{"formula": "bare Cu(110)", "case": "surface Cu atom (bonded to 11 Cu, and to Zn of the adsorbate; 1.1 Å below the adsorbate-free surface's top heavy atom) beside the adsorbed product of the step ZnEt2 → ZnEt* + Et*, coverage 0.93 per nm²", "xc": "RPBE ΔSCF on r²SCAN+rVV10 geometries", "remark": "its lab check passed, but had no case like this; the product may have lower forms", "Cu 2p3/2 BE (vs. E_F, one-point calibration to experiment) [eV]": 932.88, "ΔE_B(Cu 2p3/2) relative to the substrate line [eV]": 0.07}